Q: What does B2GP-PLYP-D3(BJ)//ωB97X-D3(BJ) give for the gas-phase dissociative electron attachment e⁻ + Se(SMe)2 → Se(SMe) + SMe⁻ (remark: not checked against measurements)?
A: The 0 K thermochemical threshold energy is 0.35 eV.